Computed values

Li<sub>2</sub>ZnSnSe<sub>2</sub>Te<sub>2</sub> (space group #5) by DFT-HSE06 -> electron effective mass m* 0.19 m_e